With DFT-PBE, we obtain for SnZnCu2S4 (I-4) (+4.5% shear strain between [001] and [110]) a calculated electronic band gap of 0.2 eV.
With DFT-r2SCAN, we obtain for LiK3O2 (Pn-3m) an average volume per atom of 19 Å³/atom.
Calculations on Pb2STe (Pmmn) with DFT-r2SCAN yield a calculated electronic band gap of 0.6 eV.
With PET-OMat-S (machine-learned potential), we obtain for zeta′-GaAg2 (+0.5% biaxial strain in the (0001) plane) a strain energy Es of 0.376 meV/atom and an average in-plane normal stress (+ tensile, − compressive) of 0.694 GPa.
With DFT-PBE, we obtain for Nb2SnNiO8 (C2/m) (+1% biaxial strain in the (001) plane) an average volume per atom of 14 Å³/atom.
With DFT-PBEsol, we obtain for Sn2GePb5 (Pmm2) (+3% biaxial strain in the (001) plane) an average volume per atom of 37 Å³/atom.
With DFT (LDA), we obtain for monoclinic InGaO3 (C2/m) (+0.8% biaxial strain in the (001) plane) (remark: doubtful) a hole effective mass (harmonic mean over directions) of 4.308 m₀.
With DFT-r2SCAN, we obtain for Co3Hf3Ge2Si (P-6) (remark: doubtful) a net spin moment of 0.1 μB per atom.